compound  symmetry  system  theory  intrinsic Seebeck coefficient S at room temperature (consensus of both scattering models) [μV K⁻¹]
AuTe₂Cl  Cmcm  temperature: 300  r2SCAN  0
NaLiHg$_{2}$As$_{2}$  #164  temperature: 300  r2SCAN  -31